r²SCAN+rVV10 gives tetragonal AgInS2 a shear modulus of 13 GPa and a Young's modulus of 38 GPa.

r²SCAN+rVV10 predicts that SrPbTe2 (space group P4/mmm) has a shear modulus of 23 GPa and a Young's modulus of 58 GPa.

r²SCAN+rVV10 predicts that Li8Cd4InSn2SbTe16 (space group Pm) has a shear modulus of 10 GPa and a Young's modulus of 26 GPa.

r²SCAN predicts that Cu3Sc2InO6 (space group P6_3/mcm) has a shear modulus of 43 GPa and a Young's modulus of 118 GPa.